Computed values

We ran PBE0@PBE on paraelectric LiNbO3 in R-3c and found that its computed band gap is 5.21 eV. Measurements on LiNbO3 (R3c) find an optical gap of 3.7 eV (298 K).
We ran r2SCAN+rVV10 on ordered Hf0.5Ti0.5Si2 in Amm2, orthorhombic (uniaxially strained by +1.5% along [100], zero transverse strain) and found that its density of states within about 0.2 eV of the Fermi level is 0.215 states/eV per atom.